Computed values

With r²SCAN ΔSCF on r²SCAN+rVV10 geometries, we obtain for a surface Hf atom (bonded to 3 O and 3 F, and to O of the adsorbate; 2.5 Å below the adsorbate-free surface's top heavy atom) beside reacted acetic acid (split into C2H3O2 (on Hf) and H (on O)) on a-HfO2 with F coverage of 6.7 nm⁻² (coverage 0.84 per nm²) (remark: its lab check passed, but had no case like this; one small patch, and a learned potential made the glass; the surface is metastable, as it has a lower form; its calibration, in a metal, may not carry over; other products may be lower; less sure for a transition metal in a compound) a Hf 4f7/2 core-level binding energy (CLBE, from the surface's pre-adsorption vacuum level, aligned to one measured peak) of 22.88 eV. Calculations on a Hf atom (bonded to 4 O, and to N of the surface) of intact adsorbed Hf(OEt)4 on (0001)-oriented β-Si3N4 with surface concentrations of 6.0 × 10¹⁴ NH2/cm² and 6.0 × 10¹⁴ NH/cm² (coverage 0.67 per nm²) with HSE06 ΔSCF on r²SCAN+rVV10 geometries (remark: its lab check passed, but had no case like this; its calibration, in a metal, may not carry over; less sure for a transition metal in a compound) yield a Hf 4f7/2 core-level binding energy (CLBE, from the surface's pre-adsorption vacuum level, aligned to one measured peak) of 20.09 eV. Calculations on a Hf atom (in a molecule with no bond to the surface; bonded to 3 N and 5 C) of intact adsorbed HfCp(NMe2)3 on α-cristobalite SiO2(101) with 4.9 single silanols per nm² (coverage 0.61 per nm²) with HSE06 ΔSCF on r²SCAN+rVV10 geometries (remark: its lab check passed, but had no case like this; its calibration, in a metal, may not carry over; less sure for a transition metal in a compound) yield a Hf 4f7/2 core-level binding energy (CLBE, from the surface's pre-adsorption vacuum level, aligned to one measured peak) of 21.14 eV.